First-principles data

| Formula | Symmetry | System | Theory | Remark | Result |
|---|---|---|---|---|---|
| PtMn2Cr | P4/mmm | neutral Cr on the Pt site (Cr_{Pt}), supercell of 32 atoms | DFT (r2SCAN) | doubtful: the cell may not be fully relaxed | total spin magnetic moment of the cell 87.54 Bohr magnetons |
| V2SiO5 | I41/amd | Cd substituting for V, 1 in 8 | r2SCAN+D3(BJ)-ATM | - | total spin magnetic moment of the cell 13 Bohr magnetons; largest atomic spin magnetic moment 1.754 Bohr magnetons |
| GaMn3 | P21/m | Ge incorporated on the Ga sublattice (Ge_{Ga}), 1 out of 8 | DFT-PBEsol | doubtful: the cells may be in different spin or electronic states, so their differences needn't come from the stated change | total spin magnetic moment of the cell 9.773 Bohr magnetons |
| Al4GaIn2P7 | Imm2 | neutral missing In atom (v_{In}), supercell of 28 atoms | DFT-PBEsol | doubtful | total spin magnetic moment of the cell 0.993 Bohr magnetons |